Calculated properties

| compound | symmetry | system | functional | remark | result |
|---|---|---|---|---|---|
| Ga2Ti4N3 | R-3m | - | r2SCAN | - | net moment 0.0 μB/atom |
| AlLi3Te3 | No. 1 | - | r2SCAN+rVV10 | - | net moment 0.0 μB/atom |
| Cu2O doped to 10^19 cm⁻³ with lithium and grown at 1100 °C with the anion chemical potential a fraction 0.4 of the way from the anion-poor to the anion-rich limit | - | - | Our DFT code (r2SCAN) | - | log10 of the compensating charge per cm³ 17.31 |
| GaZnNd | No. 186 | - | r2SCAN | - | energy of formation -0.7 eV/atom |
| Sn2OSe | No. 62 | - | r2SCAN | - | calculated band gap 1.1 eV |
| ZrZn2Al | P4/mmm | (110) surface | r2SCAN | - | surface energy 1.9 J/m2 |
| CaUSi | P4/nmm | - | r2SCAN | - | volume 24 Å³/atom |
| 4H polytype of SiC containing 10^19.4 Al dopant atoms/cm³ after growth at 1700 °C in a 10^−1 bar hydrogen ambient with anion share 1 | - | - | VASP (PBEsol with hybrid band edges) | hydrogen from H2 or its compound with the anion, whichever gives it the lower chemical potential | log10 of the holes per cm³ 16.98; log10 of the compensating charge per cm³ 16.35; supersaturation -0.159 eV |